DFT results

Task: estimate the DD-RSH-CAM result for Ba_Mg in ordered Mg0.5Zn0.5O in Pmc21 (atomically ordered alloy).
Answer: distance from the Ba atom to its nearest neighbour, O (charge +2) 2.34 Å, displacement of the Ba atom from the lattice site (charge +2) 0.81 Å, distance from the Ba atom to its nearest neighbour, O (charge +1) 2.37 Å, displacement of the Ba atom from the lattice site (charge +1) 0.15 Å, distance from the Ba atom to its nearest neighbour, O (charge 0) 2.40 Å and displacement of the Ba atom from the lattice site (charge 0) 0.11 Å

Q: What does DD-RSH-CAM give for Ba on Nb's site in ferroelectric LiNbO3 in R3c?
A: The distance from the Ba atom to its nearest neighbour, O (charge +3) is 2.55 Å, the displacement of the Ba atom from the lattice site (charge +3) is 0.33 Å, the distance from the Ba atom to its nearest neighbour, O (charge +1) is 2.40 Å, the displacement of the Ba atom from the lattice site (charge +1) is 0.40 Å, the distance from the Ba atom to its nearest neighbour, O (charge -1) is 2.41 Å and the displacement of the Ba atom from the lattice site (charge -1) is 0.56 Å.